{"compound": "B2S2O9", "space_group": "C2", "system": "at 3 GPa", "method": "r2SCAN+D3(BJ)", "effective mass of electrons [m0]": 0.64}
{"compound": "Cd1 Cl3 Li1", "space_group": "No. 12", "method": "r2SCAN+rVV10", "effective mass of electrons [m0]": 0.49}
{"compound": "Mg2LaZnP3", "space_group": "P63/mmc", "method": "GGA-PBEsol", "effective mass of electrons [m0]": 0.43}
{"compound": "CH4N2Se", "space_group": "No. 18", "method": "rVV10", "effective mass of electrons [m0]": 1.23}
{"compound": "Br6 K2 Si1", "space_group": "No. 87", "method": "GGA-PBEsol", "effective mass of electrons [m0]": 0.47}
{"compound": "F6 Sb1 Tl1", "space_group": "No. 148", "method": "GGA-PBEsol", "effective mass of electrons [m0]": 0.96}
{"compound": "Bi2 O5 S1", "space_group": "No. 1", "system": "under 5 GPa", "method": "GGA-PBEsol", "effective mass of electrons [m0]": 0.51}
{"compound": "Na2 Si1 Te4 Zn1", "space_group": "No. 82", "method": "vdW-DF-C09", "remark": "doubtful: it relaxed to a cell whose proportions differ from the given one's by over 8%", "effective mass of electrons [m0]": 1.07}